Computed values

## bixbyite In2O3 [Ia-3], Os_In, charge +1, spin 1, on the In site with 6 O at a mean 2.18 Å, about Ci symmetry, nucleus: In with 6 O at 2.13 to 2.24 Å, 3.36 Å from the atom with the most spin, mean of 2 alike
DD-PBE0 on HSE06 geometries results
C_Q(¹¹⁵In): 138 MHz
Voronoi spin population of the atom: 0.000 electrons